formula; system; theory; remark; result
4H-silicon carbide; oxygen atom occupying a carbon lattice site complexed with a germanium atom occupying a silicon lattice site, most stable configuration of each charge state; HSE06; "its two charges lie on unlike sites or axes; not checked against measurements"; "transition level above the valence band top at a hydrostatic volume change of -1.5% (+2/+1) 1.849 eV; transition level above the valence band top at a hydrostatic volume change of +1.5% (+2/+1) 1.763 eV; transition level above the valence band top at -2% biaxial strain in the (001) plane (+2/+1) 1.900 eV; transition level above the valence band top at +2% biaxial strain in the (001) plane (+2/+1) 1.507 eV; transition level above the valence band top at -1% strain under uniaxial stress along [100] in the most favourable orientation (+2/+1) 1.716 eV; transition level above the valence band top at +1% strain under uniaxial stress along [100] in the most favourable orientation (+2/+1) 1.695 eV"
monoclinic gallium oxide; zinc atom occupying a gallium lattice site complexed with a chlorine atom occupying an oxygen lattice site, most stable configuration of each charge state; HSE06; "the supercell may bias an open shell's anisotropy; not checked against measurements"; "transition level above the valence band top at a hydrostatic volume change of -1.5% (+2/+1) 0.329 eV; transition level above the valence band top at a hydrostatic volume change of +1.5% (+2/+1) 0.311 eV; transition level above the valence band top at +2% biaxial strain in the (001) plane (+2/+1) 0.037 eV; transition level above the valence band top at -1% strain under uniaxial stress along [100] (+2/+1) 0.414 eV; transition level above the valence band top at +1% strain under uniaxial stress along [100] (+2/+1) 0.216 eV"